Formula & Case & Functional & Remark & Mean optical permittivity \\
\hline
Ce-doped tetragonal HfO2 (P42/nmc) with 6.25% of the cation sites substituted & -3% biaxial strain relative to the polar phase's (111) plane, lowest-energy orientation for this phase, one Hf30Ce2O64 SQS cell & GGA-PBEsol & not checked against measurements; the tetragonal cell is distorted, and is tetragonal only on average & 5.16 \\
HfO2 (T phase, P42/nmc symmetry) & pinned to the (011) surface mesh of the polar phase at -3% biaxial strain, own lowest-energy film orientation & DFT-LDA & not checked against measurements; the tetragonal cell is distorted, and is tetragonal only on average & 4.91 \\